{"compound": "cubic yttrium oxide", "system": "N_O–Ca_Y, in its lowest form at each charge", "method": "DFT-r2SCAN", "remark": "the supercell may bias an open shell's anisotropy; not checked against measurements", "biaxial strain coefficient of the defect formation energy ((001) plane, tensile positive), lowest value over all orientations, charge state +1, Fermi energy at the valence-band edge [meV/%]": -98, "biaxial strain coefficient of the defect formation energy ((001) plane, tensile positive), highest value over all orientations, charge state +1, Fermi energy at the valence-band edge [meV/%]": 72, "minimum ∂E_form/∂ε over orientations, uniaxial tension along [110] with lateral relaxation, charge state +1, Fermi level at Ev [meV/%]": -48, "formation energy change per unit tensile strain under [110] uniaxial stress, highest value over orientations, q = +1, EF at the valence band maximum [meV/%]": 72}
{"compound": "MoS2 (2H polytype, P63/mmc) containing 3.7×10²⁰ I atoms per cm³ on 1% of its S lattice sites", "system": "bulk layered crystal, periodic array of neutral dopants, at the undoped r2SCAN+rVV10 lattice, no spin-orbit coupling", "method": "TASK on r²SCAN+rVV10 geometries", "remark": "not checked against measurements; its carriers are neither clearly free nor bound", "theoretical center of gravity of the majority-spin in-gap impurity band relative to the valence-band maximum [eV]": 1.06, "theoretical lower edge of the majority-spin in-gap impurity band relative to the VBM [eV]": 0.99, "theoretical highest energy of the dopant-induced gap band in the majority spin channel with respect to the VBM [eV]": 1.11, "electron filling of the in-gap majority-spin dopant band [%]": 49, "weight of the majority-spin in-gap impurity states on the I site [%]": 9, "proportion of the impurity-induced majority-spin gap states on the iodine atom's nearest neighbours [%]": 51}
{"compound": "α-cristobalite SiO2(101) surface with a single-silanol density of 4.9 nm⁻²", "system": "reaction O-SiMe3* + Ti(OiPr)4 → O-Ti(OiPr)3* + SiMe3(OiPr) (inhibitor's displacement; following O-H* + SiMe3(NMe2) → O-SiMe3* + HNMe2; the grafted Si is bonded to one O of the surface), 1.63 nm² cell", "method": "RPBE//r²SCAN+rVV10", "remark": "not checked against measurements; a higher saddle may lie on the way; a lower path may exist", "surface reaction barrier from the adsorbed reactant, E_act [eV]": 2.89, "relative energy of the transition state (zero = separated reactants) [eV]": 3.16, "reverse activation barrier measured from the adsorbed final state [eV]": 2.00, "overall energy barrier including desorption (largest rise from any state to a later one) [eV]": 3.16}
{"compound": "thermal ALD of CuAl on Al/Cu-terminated η2-CuAl(001) (axes b < c < a) from [Cu(iPr-amd)]2, then Al(N(CH3)2)3, then H2", "system": "doses: 10 Pa for 2 s then 100 Pa for 10 s then 100 Pa for 10 s, with 5 s purges, iPr-amd: N,N'-diisopropylacetamidinate", "method": "a mean-field microkinetic model on r²SCAN+rVV10//rev-vdW-DF2 (worse than guessing on published processes)", "remark": "this model missed its lab check; growth from the precursor alone may be false; the precursor already loosens a ligand as it lands; the model has no sink for the precursor's carbon, so any that stays limits growth; no growth of CuAl; that may be false, as this functional puts deposition too far uphill; not yet steady", "net Al GPC at 100 °C [atoms/nm²]": 0.00, "net Cu GPC at 100 °C [atoms/nm²]": 0.031}